Simulation summary

| compound | symmetry | functional | theoretical least direct gap [eV] |
|---|---|---|---|
| AgBSe2 | Pna21 | HSE06 | 2.74 |
| CoSbSe | P213 | HSE06 | 1.35 |